Computed values

According to DFT-HSE06, RhPt3In (001) (space group Cmcm) (7.9-Å-thick slab) has a work function of 5.0 eV.